[PET-MAD-S 1.6 (machine-learned potential)] TaRu6Ga5 in Cmmm: shear modulus (VRH average) = 86.48 GPa, Young's modulus E in the Hill approximation = 225.2 GPa, Voigt-Reuss-Hill Poisson ratio ν_VRH = 0.302, polycrystalline longitudinal sound velocity = 5.189 km s⁻¹, isotropic aggregate V_S = 2.764 km s⁻¹, elastic Debye temperature θ_D = 382.5 K